Calculated properties

r2SCAN+rVV10 gives Li$_{3}$NdTe$_{3}$ (R$\bar{3}$, No. 148) (remark: 4f moments left out) a net spin moment of 0.00 μB per atom.
DFT (r2SCAN) predicts that wurtzite MgTe (P63mc) has a net spin moment of 0.00 μB per atom.
r2SCAN, harmonic gives Ti$_{35}$W (P$\bar{6}$m2, No. 187) a lowest Γ-point optical phonon frequency (r2SCAN, negative if imaginary) of -59 cm^-1, a frequency of the top phonon branch at Γ at the r2SCAN level, ignoring LO-TO splitting of 294 cm^-1, a lowest r2SCAN phonon frequency at zone-boundary points q = G/2 (negative if imaginary) of -47 cm^-1, a r2SCAN imaginary soft-mode frequency (most negative value, 0 if none) of -59 cm^-1 and an upper limit of the r2SCAN phonon spectrum of 294 cm^-1.
DFT (r2SCAN) gives Ge$_{5}$Se$_{6}$ (C2/m, No. 12) a mean atomic volume of 22.8 Å3/atom.